Within r2SCAN+D3(BJ)-ATM+SOC, ordered BaRh$_2$GaAs$_{0.5}$P$_{0.5}$ [Amm2] is found to have an atomic volume of 20.7 Å3/atom.